crystal  space group  system  functional  density of states within about 0.2 eV of the Fermi level [states/eV per atom]
TaSiC2  P63mc  on the lattice of TiSiC2  AM05  0.306